| Formula | Symmetry | Method | Result |
|---|---|---|---|
| AgAuCoY8 | Cm | r2SCAN | mean interatomic distance between silver and its 9 nearest neighbouring atoms 3.172 angstrom; mean interatomic distance between gold and its 9 nearest neighbouring atoms 3.152 angstrom |
| Ag2Au2BiIn2Sb | Amm2 | r2SCAN | mean interatomic distance between silver and its 9 nearest neighbouring atoms 2.974 angstrom |